Calculated properties

1. Cs3RbAg2F9 in P-3m1: DFT-r2SCAN calculated least direct gap 0.56 eV
2. C5H8BrCuF2NO2 in P21/m: r2SCAN+rVV10 bulk modulus 25 GPa
3. Zn5Cu6 in Immm: DFT-r2SCAN formation energy -0.02 eV/atom
4. SnAgAu2 in Pmmn: DFT-r2SCAN unscreened plasma energy of free electrons 6.07 eV, least unscreened plasma energy over polarisations 5.68 eV, lowest plasmon 10.74 eV, plasmonic quality −ε1/ε2 at 633 nm 0.57, sunlight absorbed by an opaque piece 29 %, daylight through a 10 nm film 16 %
5. Sn2P2S6 in C2/m: r2SCAN+rVV10 shifted to the HSE06 gap refractive index at 589 nm (nearly perpendicular to the ab plane) 2.63, refractive index at 589 nm (along b) 3.10, refractive index at 589 nm (at 8° from a) 3.13; vs lab value: Sn2P2S6 (Pc): refractive index = 2.8 (single crystal, at 1313 nm)
6. ZnFeLa2C in P4/mmm: DFT-r2SCAN (remark: metallic, and in good metals electrons carry most of the heat) bulk over shear modulus 1.97, longitudinal sound speed 4.50 km/s, transverse sound speed 2.48 km/s, mean sound speed 2.76 km/s, Debye temperature 295 K, minimum lattice thermal conductivity 0.68 W/(m K)
7. YAu4Zn in C2/m: DFT-r2SCAN plasma frequency 4.58 eV, rms Fermi velocity 6.69 ×10⁵ m/s, resistivity times mean free path 16.9 ×10⁻¹⁶ Ω m², lowest plasma frequency 3.97 eV, highest plasma frequency 5.26 eV, resistivity times mean free path along best axis 13.5 ×10⁻¹⁶ Ω m²
8. AuFeSc4 in C2/c: DFT-r2SCAN log moment slope with log volume 1.09, hydrostatic bulk modulus 68.2 GPa
9. Ga3In2As3S3 in Pmm2: DFT-HSE06 calculated band gap 1.72 eV
10. GaCr8Ta3 in P3m1: DFT-r2SCAN permittivity at 633 nm (ε1) 8.5, permittivity at 633 nm (ε2) 35
11. Cm6ReO12 in R-3: DFT-r2SCAN calculated band gap with spin-orbit coupling 0.60 eV
12. HgLa5Te4 in I4/m: r2SCAN+rVV10 nearest neighbours (La–Hg) 3.17 Å, nearest neighbours (La–Te) 3.23 Å
13. LaOSe in Cmce: DFT-r2SCAN elastic constant (C11) 128 GPa, elastic constant (C12) 53.8 GPa, elastic constant (C13) 53.7 GPa, elastic constant (C22) 159 GPa, elastic constant (C23) 65.8 GPa, elastic constant (C33) 161 GPa
14. HgAu2Rb8O in P-1: DFT-r2SCAN plasma frequency 1.28 eV, rms Fermi velocity 2.90 ×10⁵ m/s, resistivity times mean free path 93.0 ×10⁻¹⁶ Ω m², lowest plasma frequency 1.06 eV, highest plasma frequency 1.48 eV, resistivity times mean free path along best axis 72.9 ×10⁻¹⁶ Ω m²
15. Zn3IrCa in Cmcm: DFT-r2SCAN electrons per atom (filled shells, Ir 5d) 8.6, band centre from the Fermi level (filled shells, Ir 5d) -2.55 eV, electrons per atom (filled shells, Zn 3d) 10, band centre from the Fermi level (filled shells, Zn 3d) -7.45 eV
16. Mo2ZnO7 in P2_1: r2SCAN shifted to the HSE06 gap refractive index at long wavelengths 1.87, electronic permittivity 3.50, refractive index at 589 nm 1.92, birefringence at long wavelengths 0.091, birefringence at 589 nm 0.098, Abbe number 25
17. Zr4CuZn in P4/mcc: DFT-r2SCAN width of hyperbolic range 0.00 eV, mean interband ε2 from 800 to 2500 nm 54
18. Zr2WAl3 in R-3m: DFT-r2SCAN unscreened plasma energy of free electrons 3.68 eV, least unscreened plasma energy over polarisations 2.96 eV, lowest plasmon 17.13 eV, sunlight absorbed by an opaque piece 44 %, daylight through a 10 nm film 27 %, width of hyperbolic range 0.00 eV
19. ZnGaCr4S8 in F-43m: DFT-r2SCAN permittivity at 633 nm (ε1) 9.6, permittivity at 633 nm (ε2) 2.2
20. Ni3AlSi2 in P-3m1: DFT-r2SCAN electrons per atom (filled shells, Ni 3d) 8.9, band centre from the Fermi level (filled shells, Ni 3d) -3.04 eV, electrons per atom (filled shells, Al 3p) 2.4, band centre from the Fermi level (filled shells, Al 3p) -5.93 eV, electrons per atom (filled shells, Si 3p) 3.0, band centre from the Fermi level (filled shells, Si 3p) -5.67 eV
21. Pt4Pd3Rh in I4/mmm: DFT-r2SCAN mean Bader basin volume (Rh) 13.6 Å³, mean Bader basin volume (Pd) 13.9 Å³, mean Bader basin volume (Pt) 16.1 Å³
22. Zn2Pt4Ti3 in C2/m: DFT-r2SCAN absorption of a small sphere in water (400 to 700 nm) 13 μm²/μm³, absorption of a small sphere in water (700 to 1350 nm) 4.8 μm²/μm³
23. ScCrBr6 in P-31c: r2SCAN+U+rVV10 distance to the next valence band of its spin 0.00 eV
24. WBaO4-II: DFT-r2SCAN mean Bader basin volume (Ba) 23.6 Å³, mean Bader basin volume (W) 9.2 Å³, mean Bader basin volume (O) 14.1 Å³